Calculated properties

CCSD(T)//ωB97X-D3(BJ) run on the gas-phase silylation VCl4 + SiH4 → V(SiH3)Cl3 + HCl (remark: not checked against measurements; its basis overbinds saddles with such heavy atoms, so the barrier is probably too low) finished: activation enthalpy ΔH‡ at 298 K for the doublet pathway from isolated reactants = 158.6 kJ/mol
PBE0-D3(BJ)//ωB97X-D3(BJ) run on gas-phase oxidative addition IrCp + CH3OH → IrH(CH3O)Cp (remark: the same calculation in ωB97M-V missed its lab check on activation energies; strong spin-orbit coupling is left out) finished: activation enthalpy at 298 K relative to the separated reactants on the singlet surface = -70.2 kJ/mol
PW6B95-D3(BJ)//ωB97X-D3(BJ) run on gas-phase formation of InF₃ and CH₄ from In(CH₃)F₂ and HF by protonolysis (remark: the same calculation in ωB97M-V missed its lab check on activation energies) finished: activation enthalpy at 298 K relative to the separated reactants on the singlet surface = 60.5 kJ/mol
ωB97M-V//ωB97X-D3(BJ) run on the gas-phase reaction CoCp2 + C6H5OH → Co(OC6H5)Cp + CpH, second reactant: a molecular model of a phenolic hydroxyl; surface modeled: an oxidised carbon mask, or a resist (remark: not checked against measurements; the saddle lies below the separated products) finished: H(TS) − H(separated reactants) at 298 K on the quartet path = 55.3 kJ/mol
ωB97M-V//ωB97X-D3(BJ) run on gas-phase abstraction Pt(MeCp)(CH3)3 + CF3 → Pt(MeCp)(CH2)(CH3)2 + CHF3 (remark: this method missed its lab check on activation energies) finished: activation enthalpy ΔH‡ at 298 K for the doublet pathway from isolated reactants = 15.6 kJ/mol
ωB97M(2)//PBE0-D3(BJ) run on gas-phase reaction CH2CCHNH2 → CHCCHNH + H2 (remark: the same calculation in ωB97M-V missed its lab check on main-group barriers) finished: activation enthalpy at 298 K (one step) = 297.9 kJ/mol
PBE0-D3(BJ)//ωB97X-D3(BJ) run on gas-phase formation of Ru(HCOO)Cl₃ and HCl from RuCl₄ and HCOOH by protonolysis (remark: the same calculation in ωB97M-V missed its lab check on activation energies; the saddle lies below the separated products; a ground state's spin is unsure) finished: TS enthalpy relative to isolated reactants (triplet surface, T = 298 K) = 12.9 kJ/mol
CCSD(T)//ωB97X-D3(BJ) run on gas-phase formation of TaH₃(CH₃O)₂ and CH₃OH from TaH₂(CH₃O)₃ and H₂ by protonolysis (remark: the same calculation in ωB97M-V missed its lab check on activation energies; the saddle lies below the separated products; its basis overbinds saddles with such heavy atoms, so the barrier is probably too low) finished: activation enthalpy at 298 K relative to the separated reactants on the singlet surface = 109.4 kJ/mol
r²SCAN-D4//ωB97X-D3(BJ) run on the gas-phase silylation InCl3 + Si2Cl6 → In(SiCl3)Cl2 + SiCl4 (remark: not checked against measurements) finished: activation enthalpy at 298 K relative to the separated reactants on the singlet surface = 131.6 kJ/mol
PBE0-D3(BJ)//ωB97X-D3(BJ) run on gas-phase protolysis SiH(N(CH3)2)3 + CH3OH → SiH(N(CH3)2)2(OCH3) + HN(CH3)2 (remark: the same calculation in ωB97M-V missed its lab check on activation energies) finished: activation enthalpy at 298 K relative to the separated reactants on the singlet surface = 54.8 kJ/mol
PW6B95-D3(BJ)//ωB97X-D3(BJ) run on gas-phase reaction between Pt(CH₃)₂(CO)₂ and NH₂ yielding Pt(CH₂)(CH₃)(CO)₂ and NH₃ by abstraction (remark: the same calculation in ωB97M-V missed its lab check on activation energies) finished: activation enthalpy ΔH‡ at 298 K for the doublet pathway from isolated reactants = 18.5 kJ/mol
CCSD(T)//ωB97X-D3(BJ) run on gas-phase formation of TiClF₃ and HCl from TiCl₂F₂ and HF by protonolysis (remark: the same calculation in ωB97M-V missed its lab check on activation energies; its basis overbinds saddles with such heavy atoms, so the barrier is probably too low) finished: activation enthalpy at 298 K relative to the separated reactants on the singlet surface = 28.6 kJ/mol